DFT results

B-V2O5 in C2/c, +4.5% shear strain between [001] and [010] by r²SCAN → E_strained − E_unstrained 2.681 meV atom⁻¹, τ 1.937 GPa
Mg2Si2PSbAs2 in C2, -1.5% biaxial strain in the (001) plane by r²SCAN → average volume per atom 23.8 Å^3/atom
In2H2I3Br in Fmm2 by GGA-PBEsol → enthalpy of formation -0.41 eV atom⁻¹
Nb2VB4 in Immm by PET-OMAD-S (machine-learned potential) → average volume per atom 9.8 Å^3/atom
BiLuO2S in P3m1 by r²SCAN → conduction-band effective mass 0.55 m_e
Ru2Ge in Fm-3m by GGA-PBEsol → enthalpy of formation 0.29 eV atom⁻¹
Sn2Hg3Se2Te3 in R3m by GGA-PBEsol (remark: without LO-TO splitting) → top zone-centre optical mode 149 1/cm
Ni2CaSiAs in I4mm by HSE (remark: without LO-TO splitting) → top zone-centre optical mode 333 1/cm